Computed values

## IrGe [Pnma]
vdW-DF-C09 results
D(E) averaged from about 0.4 eV below to about 0.4 eV above E_F: 0.513 states/eV per atom

## AlGaTe₂ [P4/nmm], (4+4) SL
r2SCAN results
D(E) averaged from about 0.4 eV below to about 0.4 eV above E_F: 0.407 states/eV per atom

## AlBi₄InSr₂ [P4/mmm], (1+1) SL
HSE06 results
remark: doubtful: the k-mesh, or the interpolation on it, may be too coarse
D(E) averaged from about 0.4 eV below to about 0.4 eV above E_F: 0.427 states/eV per atom

## CoPdPt6Ge4 [Pm]
optB88-vdW results
D(E) averaged from about 0.4 eV below to about 0.4 eV above E_F: 0.362 states/eV per atom

## HfIn₆Zr [P4/nmm], (2+2) SL
PBEsol results
D(E) averaged from about 0.4 eV below to about 0.4 eV above E_F: 0.308 states/eV per atom

## Hf4CN2 [I-4m2]
rev-vdW-DF2 results
D(E) averaged from about 0.4 eV below to about 0.4 eV above E_F: 0.483 states/eV per atom

## CaCdGa₃ [I-4m2]
r2SCAN results
D(E) averaged from about 0.4 eV below to about 0.4 eV above E_F: 0.211 states/eV per atom

## Al₄GdIn₂Y [P4/mmm], (1+1) SL
PBEsol+SOC results
D(E) averaged from about 0.4 eV below to about 0.4 eV above E_F: 0.443 states/eV per atom
largest atomic spin magnetic moment: 6.759 μ_B
max. abs. orbital moment on a single atom: 0.044 μ_B

## MoNbW₆ [Pmmm], (1+1) SL
r²SCAN+rVV10+SOC results
D(E) averaged from about 0.4 eV below to about 0.4 eV above E_F: 0.401 states/eV per atom

## AgBaPdSb₂ [P4/nmm]
v2-sregTM results
D(E) averaged from about 0.4 eV below to about 0.4 eV above E_F: 0.364 states/eV per atom

## ZnWN2 [P63mc]
PBEsol results
D(E) averaged from about 0.4 eV below to about 0.4 eV above E_F: 0.055 states/eV per atom

## Ag₂Al₃CuMo₂ [P4mm]
PBEsol results
remark: doubtful: the average over energy may be far from the value at the Fermi level itself, and can even change the other way
D(E) averaged from about 0.4 eV below to about 0.4 eV above E_F: 0.613 states/eV per atom

## AuCuRh₂Ta₂ [P4mm], (2+2) SL
r2SCAN results
D(E) averaged from about 0.4 eV below to about 0.4 eV above E_F: 0.550 states/eV per atom

## Cd₅Mg₅Y₂ [Pmma], (2+2) SL
r2SCAN results
D(E) averaged from about 0.4 eV below to about 0.4 eV above E_F: 0.476 states/eV per atom

## CoCu₃ [I4/mmm]
HISS results
D(E) averaged from about 0.4 eV below to about 0.4 eV above E_F: 0.222 states/eV per atom
spin polarisation in the vicinity of the Fermi level: -6.09 %
largest atomic spin magnetic moment: 1.960 μ_B

## Pd₂S [P6₃/mmc]
r²SCAN+rVV10 results
D(E) averaged from about 0.4 eV below to about 0.4 eV above E_F: 0.514 states/eV per atom

## PtSe₄Ta [P-3m1], (1+1) SL
MS2 results
D(E) averaged from about 0.4 eV below to about 0.4 eV above E_F: 0.309 states/eV per atom

## Au2In2Bi [P-3m1]
r2SCAN results
D(E) averaged from about 0.4 eV below to about 0.4 eV above E_F: 0.393 states/eV per atom

## NiRh₄ [I4/mmm]
PBEsol results
D(E) averaged from about 0.4 eV below to about 0.4 eV above E_F: 1.511 states/eV per atom

## InRu₂Ta [Fm-3m]
LDA results
D(E) averaged from about 0.4 eV below to about 0.4 eV above E_F: 0.287 states/eV per atom

## GeNi₂SiZr [I4mm], (1+1) SL
HSE06 results
D(E) averaged from about 0.4 eV below to about 0.4 eV above E_F: 0.390 states/eV per atom

## Hf₃NSn [Cmcm]
r2SCAN results
D(E) averaged from about 0.4 eV below to about 0.4 eV above E_F: 0.455 states/eV per atom

## CoMoTi₂ [P4/mmm]
LDA results
D(E) averaged from about 0.4 eV below to about 0.4 eV above E_F: 0.943 states/eV per atom
largest atomic spin magnetic moment: 0.000 μ_B

## Ge₄HfTi [Amm2]
LDA results
D(E) averaged from about 0.4 eV below to about 0.4 eV above E_F: 0.367 states/eV per atom